Simulation summary

BeCrP₂O₇ (P2₁, no. 4), temperature: 600 by Boltzmann equation in the hybrid HSE06 (remark: without scattering by spins) => κl,avg (HSE06, T = 600 K) 2.3 W/m-K, lattice thermal conductivity along the least conductive direction at 600 K (BTE, HSE06) 1.89 W/m-K, ratio of largest to smallest principal lattice thermal conductivity at 600 K from the phonon Boltzmann equation at the HSE06 level 1.41